DFT results

When ZnAs2F12 (space group P-1) (P = 4.5 GPa) is calculated with rev-vdW-DF2 (remark: doubtful), the directionally averaged hole effective mass (harmonic mean) is 3.756 m0.

We ran DFT-r2SCAN on BaZn7O8 (space group P3m1) (remark: doubtful) and found that its directionally averaged hole effective mass (harmonic mean) is 3.949 m0.

When Ge6SSe3Te2 (space group P3m1) (+3% biaxial strain in (0001), no Poisson relaxation) is calculated with DFT-PBEsol, the directionally averaged hole effective mass (harmonic mean) is 0.169 m0 and the average in-plane stress (σ_xx + σ_yy)/2 (tensile > 0) is 3.746 GPa.

When ordered Ba0.5Sr0.5O2 (space group C2/m) is calculated with DFT-PBEsol (remark: doubtful), the directionally averaged hole effective mass (harmonic mean) is 2.595 m0.

When BaPbSn2O6 (space group Amm2) (under biaxial strain of -1% in the (001) plane) is calculated with DFT-PBEsol (remark: doubtful), the directionally averaged hole effective mass (harmonic mean) is 1.207 m0.

We ran DFT-PBEsol on Be2Mg3Se2Te3 (space group R3m) and found that its directionally averaged hole effective mass (harmonic mean) is 0.442 m0.

When C18H12Cl4 (space group P-1) is calculated with r²SCAN+D3(BJ) (remark: doubtful), the directionally averaged hole effective mass (harmonic mean) is 0.768 m0.

We ran DFT-r2SCAN on Hf3Sn2O10 (space group R-3m) and found that its directionally averaged hole effective mass (harmonic mean) is 1.017 m0.

We ran DFT (LDA) on SrMg2Te3 (space group P-3m1) and found that its directionally averaged hole effective mass (harmonic mean) is 0.274 m0.

When HfSn5N8 (space group R-3m) is calculated with AM05 (remark: doubtful), the directionally averaged hole effective mass (harmonic mean) is 1.204 m0.

When mercuric chloride (space group Cmc21) (in the HgBr2 lattice) is calculated with r²SCAN+rVV10 (remark: doubtful), the directionally averaged hole effective mass (harmonic mean) is 1.570 m0.

When Nb2Re2S7Te (space group Pm) (uniaxial [010] strain of +1.5%) is calculated with rVV10 (remark: doubtful: the gap is so narrow that the bands may be inverted), the directionally averaged hole effective mass (harmonic mean) is 1.014 m0.

We ran DFT-PBEsol on Sr2TeSeV4O16 (space group C2/m) (uniaxial [100] strain of +1%) (remark: doubtful) and found that its directionally averaged hole effective mass (harmonic mean) is 3.122 m0.

We ran DFT-r2SCAN on AlGaN2 (space group P3m1) (-1.2% uniaxial strain along [11-20]) and found that its directionally averaged hole effective mass (harmonic mean) is 0.643 m0, its strain energy per atom is 1.655 meV per atom and its σ (uniaxial, tension positive) is -3.903 GPa.

We ran DFT-PBEsol on Mg2PbCl6 (space group P-31m) (under biaxial strain of +3% in the (0001) plane) (remark: doubtful) and found that its directionally averaged hole effective mass (harmonic mean) is 1.100 m0.

We ran MS1 on CGa4Cl6O (space group R3m) and found that its directionally averaged hole effective mass (harmonic mean) is 1.141 m0.

When hexagonal strontium nickelate (space group P63/mmc) (P = 9 GPa) is calculated with rev-vdW-DF2, the directionally averaged hole effective mass (harmonic mean) is 3.202 m0.

We ran DFT-r2SCAN on C6H7IO3 (space group P1) (remark: doubtful) and found that its directionally averaged hole effective mass (harmonic mean) is 6.285 m0.

We ran TASK on wurtzite ZnTe (space group P63mc) (-2.4% biaxial strain in the (10-10) plane) and found that its directionally averaged hole effective mass (harmonic mean) is 0.348 m0. In experiments on unstrained ZnTe (F-43m), the hole mass is 0.65 m_e (298 K).

We ran DFT-r2SCAN on Zn2PbSe4 (space group I-4) and found that its directionally averaged hole effective mass (harmonic mean) is 0.174 m0.

We ran DFT-r2SCAN on Mg6TiO8 (space group Fm-3m) (uniaxial [001] strain of +2%) and found that its directionally averaged hole effective mass (harmonic mean) is 1.909 m0, its strain energy per atom is 2.483 meV per atom and its σ (uniaxial, tension positive) is 3.883 GPa.

When NaCuBrI (space group P3m1) is calculated with DFT-r2SCAN (remark: doubtful), the directionally averaged hole effective mass (harmonic mean) is 0.711 m0.

We ran GLLB-SC on MgScAlTe4 (space group I-4) (uniaxial [110] strain of -1%) (remark: doubtful) and found that its directionally averaged hole effective mass (harmonic mean) is 1.013 m0.

When carbon disulfide (space group Pnma) is calculated with rVV10, the directionally averaged hole effective mass (harmonic mean) is 1.521 m0.